At the DFT-PBEsol level, a neutral vacancy on the germanium sublattice (V_Ge) (site 2 of 2) in monoclinic Zn2KRb3Ge2 (Pm) (32-atom cell) shows a theoretical widest gap in the density of states around E_F of 0.226 eV and a theoretical energy separation between the highest filled and lowest empty states of 0.000 eV. According to DFT-HSE06, sulfur at the oxygen position (S_O) (site 3 of 4) in monoclinic W2InCuO8 (P2) (1 in 16) has a theoretical widest gap in the density of states around E_F of 1.516 eV and a theoretical energy separation between the highest filled and lowest empty states of 1.516 eV. According to DFT-HSE06, a neutral vacancy on the titanium sublattice (V_Ti) (site 2 of 2) in orthorhombic Ti2HfSiO8 (Imm2) (48-atom cell) has a theoretical widest gap in the density of states around E_F of 2.160 eV, a theoretical energy separation between the highest filled and lowest empty states of 1.006 eV and a cell spin magnetic moment of 4 Bohr magnetons. According to vdW-DF-cx, a neutral hydrogen interstitial defect (H_i) in monoclinic Zn2MgSe2Te (P21) (24-atom cell) has a theoretical widest gap in the density of states around E_F of 1.522 eV and a theoretical energy separation between the highest filled and lowest empty states of 0.000 eV. At the DFT-HSE06 level, iron at the platinum position (Fe_Pt) in a sheet of PtS2 (8.33% Fe) (remark: doubtful: the cells may be in different spin or electronic states, so their differences needn't come from the stated change) shows a theoretical widest gap in the density of states around E_F of 1.916 eV and a theoretical energy separation between the highest filled and lowest empty states of 1.916 eV. According to DFT-HSE06, chlorine at the selenium position (Cl_Se) in tetragonal TaCu2LiSe4 (P-42m) (1 in 16) has a theoretical widest gap in the density of states around E_F of 1.320 eV, a theoretical energy separation between the highest filled and lowest empty states of 0.951 eV, a cell spin magnetic moment of 1 Bohr magnetons and a max. atomic spin moment m_s of 0.562 Bohr magnetons. At the DFT-PBEsol level, germanium at the arsenic position (Ge_As) in orthorhombic Cu2K4AsSb (Amm2) (1 in 4) (remark: doubtful: the moment doesn't fit the electron count, so bands are partly filled on this k-mesh) shows a theoretical widest gap in the density of states around E_F of 0.508 eV and a theoretical energy separation between the highest filled and lowest empty states of 0.000 eV. At the DFT-HSE06 level, beryllium at the aluminum position (Be_Al) (site 1 of 3) in monoclinic Al3Ga3As5Sb (Pm) (1 in 12) shows a theoretical widest gap in the density of states around E_F of 1.010 eV and a theoretical energy separation between the highest filled and lowest empty states of 0.000 eV. According to EV93, mercury at the indium position (Hg_In) in wolframite TaInO4 (P2/c) (1 in 8) has a theoretical widest gap in the density of states around E_F of 3.289 eV and a theoretical energy separation between the highest filled and lowest empty states of 0.227 eV. At the HISS level, HfGeO4 (I41/a) shows a theoretical widest gap in the density of states around E_F of 7.370 eV and a theoretical energy separation between the highest filled and lowest empty states of 7.370 eV. According to DD-r²SCANH, gadolinium at the lanthanum position (Gd_La) (site 3 of 3) in tetragonal Cu4La4O4SSe3 (P4mm) (1 in 8) has a theoretical widest gap in the density of states around E_F of 2.933 eV, a theoretical energy separation between the highest filled and lowest empty states of 2.933 eV, a cell spin magnetic moment of 7 Bohr magnetons and a max. atomic spin moment m_s of 6.937 Bohr magnetons. At the HSE06+D3(BJ) level, Mg substituting for In in InSiTe3 (P-31m) (16.7% Mg) shows a theoretical widest gap in the density of states around E_F of 1.006 eV and a theoretical energy separation between the highest filled and lowest empty states of 0.000 eV. At the DFT-HSE06 level, tetragonal Al3Fe (P42/mnm) shows a theoretical widest gap in the density of states around E_F of 0.705 eV and a theoretical energy separation between the highest filled and lowest empty states of 0.705 eV. At the DFT-HSE06 level, triclinic CdMgTe2 (P1) shows a theoretical widest gap in the density of states around E_F of 2.326 eV and a theoretical energy separation between the highest filled and lowest empty states of 2.326 eV. According to r²SCAN0, monoclinic ZnHgS2 (Pm) has a theoretical widest gap in the density of states around E_F of 2.284 eV and a theoretical energy separation between the highest filled and lowest empty states of 2.284 eV. At the r²SCAN+D3(BJ)-ATM level, strontium at the potassium position (Sr_K) in perovskite VKF3 (Pm-3m) (1 in 8) (remark: not the ground state) shows a theoretical widest gap in the density of states around E_F of 1.301 eV and a theoretical energy separation between the highest filled and lowest empty states of 0.000 eV.